Calculated properties

At the GGA-PBEsol level, Ti5WAlSnO (Pmn21) shows a theoretical band gap of 0.00 eV. According to r²SCAN, triclinic Rb2TeBrClF4 (P-1) has a formation energy of -2.22 eV/atom. According to r²SCAN, the (110) surface of cubic TiIrP (F-43m) has a surface energy of 2.04 J/m2. According to r²SCAN with the RPA's correction, a neutral platinum vacancy in orthorhombic TaPt2 (Immm) has an energy of a vacancy of Pt with the RPA's correction of 2.86 eV. According to r²SCAN+rVV10, hexagonal Li6Ca2Rh6As7 (P-6) has a magnetic moment of 0.00 μB/atom. According to HSE, triclinic Al23SnB8N32 (P1) has a theoretical band gap with spin-orbit coupling of 1.96 eV. According to r²SCANh, tetragonal Nb3Ir2PtAl2Sb (I-4m2) has a volume of 18.7 Å³/atom. According to r²SCAN+rVV10, the (11-23) surface of rhombohedral (CS2)(S12) (R-3m) has a surface energy of 0.14 J/m2. According to r²SCAN, the (101) surface of tetragonal VNi12CuZn2 (I4/mmm) has a surface energy of 2.40 J/m2. At the r²SCANh level, a neutral oxygen vacancy in rhombohedral BiAl(BO3)2 (R-3) shows a change of the net moment by a vacancy of 0.00 μB. At the the study of adsorption in HSE06 (starting from r²SCAN's structures) level, the (100) surface of zincochromite (zinc chromite) shows an adsorption energy of CO by HSE06 of -0.49 eV. According to r²SCAN, CsNb3O6 (R-3) has a shear modulus of 38 GPa and a Young's modulus of 97 GPa. According to r²SCAN+rVV10, the (001) surface of ZrSnS3 (Pnma) has an ionization potential of 5.74 eV. At the r²SCAN level, the (102) surface of tetragonal Pt3Ga2Si4 (I4/mmm) shows a surface energy of 1.09 J/m2. At the r²SCAN+U+rVV10 level, alpha-quartz GeO2 (P3121) shows a formation energy of -1.84 eV/atom. In the lab, GeO2 (P3121) shows a formation enthalpy of -551 kJ/mol (hexagonal, 298 K). According to r²SCAN+rVV10, tetragonal LiLa2I3 (I4/mmm) has a formation energy of -1.24 eV/atom. At the GGA-PBEsol level, hexagonal Ta6Nb3Tl3N4 (P63/mcm) shows a volume of 15.4 Å³/atom. According to r²SCAN, orthorhombic zinc uranate (Imma) has a formation energy of -2.71 eV/atom. According to derived from HSE06, and from the study of self-trapping (r²SCAN+rVV10, with the carrier's self-interaction removed), with any spin-orbit correction, triclinic vanadyl arsenate (P-1) has a theoretical band gap, with any spin-orbit shift, less the depth of the self-trapped electron's level of 2.70 eV. At the r²SCAN level, orthorhombic Co4Ni5Al (Cmmm) shows a magnetic moment of 0.99 μB/atom. At the HSE level, Sr2Cd2P2Se (R-3m) shows a theoretical band gap of 1.86 eV. According to r²SCAN+rVV10, orthorhombic Ba5Ga2 (Ibam) has a density of 4.85 g/cm³, an energy above competing phases of 17 meV/atom, a cohesive energy of 2.74 eV/atom and a states at Fermi level of 0.16 per eV per atom. According to HSE, monoclinic Ba3Sr6Mg6Cu6As4P8 (C2/m) has a formation energy of -0.98 eV/atom. At the r²SCAN+rVV10 level, the (110) surface of tetragonal Ag3SbSe4 (I-42m) shows a surface energy of 0.40 J/m2. At the r²SCAN level, tetragonal TaW3Si8 (P4/mmm) shows a formation energy of -0.32 eV/atom. According to GGA-PBEsol, triclinic scandium(III) sulfide (P-1) has a theoretical band gap of 1.04 eV. Measurements on Sc2S3 (Fddd) find a band gap of 2.8 eV. At the r²SCAN level, monoclinic La3Ir2O (C2/c) shows a magnetic moment of 0.00 μB/atom. At the r²SCAN level, LuCuSe2 (P63mc) shows a binding energy of a hydrogen-like donor of 56.2 meV, an orbital radius of a hydrogen-like donor of 8.5 Å and a static permittivity that screens a point charge of 14.8. According to GGA-PBEsol, cubic IrSi2 (Fm-3m) has a formation energy of -0.56 eV/atom. According to r²SCAN, orthorhombic MnGaO3 (Ibca) has a magnetic moment of 0.00 μB/atom. At the r²SCAN level, trigonal Ti6N (P-31m) shows a formation energy of -0.60 eV/atom. At the RPBE level, the (10-10) surface of hexagonal HfCo3B2 (P6/mmm) shows an adsorption energy of N by RPBE of -1.46 eV.